Formula & Case & Theory & Remark & Result \\
\hline
zircon-type ZrSiO4 & complex formed by a P-on-Si substitution and a Si vacancy defect, lowest formation energy configuration for each q & HSE06 & not checked against measurements & relaxation volume (charge 0) 5.1 Å³ \\
aqueous-phase HF attack that cleaves the Zr–O bond of the Zr-silicate model cluster Zr(OSiH3)2(OH)-OSiH3 & 3 extra explicit H2O, [etchant] = 1 M, incoming ligand coordinates to the metal first & ωB97M-V/SMD//B3LYP-D4 & this method missed its lab check; the metal has fewer neighbors than in many solids, so may react far more easily than its film; the metal may hold too few waters; ωB97M-V's barriers on metals are below measured ones; forms with a further bridge, which can be much lower, were left out & Gibbs energy barrier at 25 °C (largest rise from the reactants or any minimum reached first) 56.5 kJ/mol; log10 of the Eyring rate per bond in s⁻¹ (25 °C, 1 mol/L of etchant) 2.9 \\